First-principles data

Compound & Space group & System & Functional & Remark & Result \\
\hline
YGa$_{2}$AlN$_{4}$ & I$\bar{4}$m2, tetragonal & in the YSc$_{2}$AlN$_{4}$ lattice & PBEsol & doubtful & near-Fermi-level density of states (DOS, window half-width ≈ 0.2 eV) 0.046 states/eV per atom \\
Cu$_{2}$AgAl & Fm$\bar{3}$m, cubic & - & r2SCAN & - & near-Fermi-level density of states (DOS, window half-width ≈ 0.2 eV) 0.253 states/eV per atom; average v$_{F}$ 13.05 10⁵ m/s \\
SnSi5C2 & Cm & -1.5% biaxial strain in the (001) plane & GFN1-xTB (tight binding) & - & near-Fermi-level density of states (DOS, window half-width ≈ 0.2 eV) 0.271 states/eV per atom; average in-plane normal stress (+ tensile, − compressive) -1.612 GPa \\
Ru$_{3}$Zr$_{2}$N$_{5}$ & R$\bar{3}$m, rhombohedral & - & LDA & - & near-Fermi-level density of states (DOS, window half-width ≈ 0.2 eV) 0.386 states/eV per atom \\
rock-salt GaP & Fm-3m & - & PBE+D3 & - & near-Fermi-level density of states (DOS, window half-width ≈ 0.2 eV) 0.530 states/eV per atom; average v$_{F}$ 8.210 10⁵ m/s \\
TaSi$_{3}$C$_{3}$Sn & Pmm2, orthorhombic & in the GeSi$_{3}$C$_{3}$Sn lattice & PBEsol & - & near-Fermi-level density of states (DOS, window half-width ≈ 0.2 eV) 0.232 states/eV per atom \\
PbSi$_{3}$C$_{2}$Ge$_{2}$ & P3m1, trigonal & under an applied pressure of 6 GPa & rSCAN & - & near-Fermi-level density of states (DOS, window half-width ≈ 0.2 eV) 0.173 states/eV per atom \\
CoNiB & Ima2, orthorhombic & - & PBEsol & - & near-Fermi-level density of states (DOS, window half-width ≈ 0.2 eV) 1.001 states/eV per atom; spin polarisation near the Fermi level -26.19 %; max. atomic spin moment m$_{s}$ 0.274 μ_B \\